[PBEsol] K2VCl3F (space group Immm), magnetic moments reversed on every other (001) plane: atomic volume = 22 Å³ per atom
[PET-OMat-S (machine-learned potential)] YZn2Ga2 (space group I4/mmm): atomic volume = 19 Å³ per atom